H interstitial near the Ge(001) interface with Al2O3 (0.2 Å into the Ge from interface 1, the upper (001) face of Ge against Al2O3, bonded to 1 O at charge +1, bonded to 1 Ge at charge -1) was studied in TASK (remark: one site in one model; shallow levels aren't counted; its depth differs with its charge), where its charge state of lowest formation energy with E_F at the germanium valence band edge equals 1 e and its q at E_F = E_CBM of Ge equals -1 e.
Within HSE, interstitial O near the interface of GeO2 on Ge(001) (5.2 Å into the amorphous GeO2 from interface 1, bonded to 1 Ge + 1 O at charge 0, bonded to 2 Ge at charge -2) (remark: one site in one model; shallow levels aren't counted; the defect moves or rebonds away from this site; its depth differs with its charge) is found to have a charge state of lowest formation energy with E_F at the germanium valence band edge of 0.00 e and a q at E_F = E_CBM of Ge of -2 e.